First-principles data

G0W0@ωB97X-D3(BJ)//ωB97X-D3(BJ) gives gaseous SiCl2(NMe3) (name: dichloro(trimethylamine)silicon) a binding energy of occupied level 1 (counted from the highest, with levels of like energy grouped) of 8.3 eV, a binding energy of occupied level 2 (counted from the highest, with levels of like energy grouped) of 10.6 eV, a binding energy of occupied level 3 (counted from the highest, with levels of like energy grouped) of 11.1 eV, a binding energy of occupied level 4 (counted from the highest, with levels of like energy grouped) of 11.2 eV, a binding energy of occupied level 5 (counted from the highest, with levels of like energy grouped) of 11.9 eV and a binding energy of occupied level 6 (counted from the highest, with levels of like energy grouped) of 12.4 eV. r2SCAN+rVV10 predicts that an MFM capacitor at V = 0 (film: Pca21 Hf$_{0.5}$Zr$_{0.5}$O$_{2}$ (001), both electrodes: TiN (111) with Ti termination) (8 cation planes thick, ordered alloy, rock-salt TiN strained to fit the film, abrupt single-domain model, polarization counted from cubic fluorite, with Nb in place of all the outermost cations and 1/2 O added for each outermost cation at its top interface, polarized toward the top interface, planes counted from the interface that the polarization points away from) (remark: not checked against measurements) has a mean cation Bader charge in cation plane 7 of 2.63 e and a mean cation Bader charge in cation plane 8 of 1.78 e. hybrid DFT (HSE06) predicts that near-interfacial nitrogen vacancy in the SiO$_{2}$/GaN(1$\bar{1}$00) system (6.2 Å into the GaN from interface 1, at a site bonded to 4 Ga, Fermi level at the VBM of GaN, against N2 molecules) (remark: one site in one model; not checked against measurements) has a formation energy (charge +3) of 0.22 eV, a formation energy (charge +2) of 0.69 eV, a formation energy (charge +1) of 1.10 eV, a formation energy (charge 0) of 4.03 eV and a formation energy (charge -1) of 7.11 eV. r2SCAN+rVV10 predicts that the reaction C(CH3)3* → H* + CH2C(CH3)2(g) (β-hydride elimination; the group's β H atom goes to the Ga atom that bore the alkyl) at a threefold atom at the trench's edge and the dimer atom that it bears (Ga-C(CH3)3 and bare As) on otherwise clean GaAs(001)-β2(2×4) surface (surface supercell of 2.55 nm²) has a length of the new H-Ga bond in the product of 1.55 Å.